Calculated properties

1. Si(OEt)4 adsorbed on Si(110), with one H on each top Si atom, molecular adsorbate, areal density 0.80 nm⁻²: r²SCAN+rVV10 closest nonbonded H···H contact between adsorbate and surface 2.21 Å